| crystal | space group | system | method | N(E) within ~0.2 eV of EF [states/eV per atom] | average electron speed at the Fermi level [10⁵ m/s] |
|---|---|---|---|---|---|
| TiMoN2 | R-3m, No. 166 | at 12 GPa | DFT (PBE) | 0.529 | 5.527 |